Compound, Symmetry, System, Method, Remark, Result
rhombohedral AlCl3, "R-3, No. 148", "2D form, 4L", optB88-vdW, -, mean electron effective mass 1.41 m_e
hexagonal AlB2, "P6/mmm, No. 191", "Co_Al, sublattice concentration 1/18", PET-OMat-S (machine-learned potential), -, substitution energy -0.42 eV
monoclinic Sr4BiBr5, "C2/m, No. 12", -, HISS+SOC, -, mean electron effective mass 0.30 m_e
HfCr2Al5, C2/m, -, PBEsol+DMFT, -, largest lasting moment of a d shell in the paramagnet 0.617 μB; largest instantaneous moment of a d shell 2.129 μB
Pb4Se3Te, Cmmm, "neutral Pb interstitial, 32-atom cell, from the pure elements", revTPSS, doubtful: it includes the strain energy of another functional's geometry, formation energy 2.24 eV
monoclinic ordered CoNiGe1.5Si2.5, "Cm, No. 8", "Fe_Co (next to 4 Ge and 4 Si), 25% Fe-doped", DFT-r2SCAN, -, lattice constant a 12.84 Å; lattice constant b 3.842 Å; lattice constant c 6.658 Å; mean distance from the doped site to its 8 nearest neighbours 2.348 Å; change in volume per atom 0.031 %
monoclinic ordered Cs0.5K0.5NaTe0.5Se0.5, "Pm, No. 6", -, DFT (LDA), doubtful: it includes the strain energy of another functional's geometry, formation energy -1.05 eV/atom
orthorhombic In2Au4BiSb, "Pmm2, No. 25", -, BEEF-vdW, -, density of states within about 0.4 eV of the Fermi level 0.418 states/eV per atom; energy of mixing from InAu2Bi and InAu2Sb in the Pmma structure -2.703 meV/atom
monoclinic LaY2Ni9, "C2/m, No. 12", "Co_Ni (site 3 of 3), sublattice concentration 1/27", DFT-r2SCAN, "doubtful: the cells may be in different spin or electronic states, so their differences needn't come from the stated change", substitution energy 0.25 eV
tetragonal RuPd8, "I4/mmm, No. 139", -, vdW-DF2, -, net magnetic moment 0.55 μB/atom
trigonal Hf6In2N, "P-3m1, No. 164", -, WC, -, density of states within about 0.4 eV of the Fermi level 0.871 states/eV per atom
alpha-Ga2O3, "R-3c, No. 167", "Cr_Ga, sublattice concentration 1/16", DFT-r2SCAN, -, net spin moment of the cell 3 μB; largest spin moment on one atom 2.565 μB
Heusler MnFe2Al (110), -, film 6.0 angstroms in thickness, vdW-DF-cx, not the ground state; doubtful: it includes the strain energy of another functional's geometry, surface energy 3.18 J/m2
Mn2IrPtSn2, P-4m2, -, DFT-HSE06, -, computed band gap 0.00 eV
SrMgLaIn, F-43m, "neutral La vacancy, 32-atom cell, from the pure elements", DFT-HSE06, doubtful: it includes the strain energy of another functional's geometry, formation energy 1.40 eV
Ca3IrAl3Si2, -, "(10-10) slab, slab thickness of about 12 Å, indexed in the ordered cell, Ca atoms nearest the surface replaced with Sr", DFT-PBEsol, -, mean distance to the nearest neighbour 2.727 Å; height between the outermost atoms 11.46 Å; distance from a replaced site to the nearest atom of the rest of the film 3.049 Å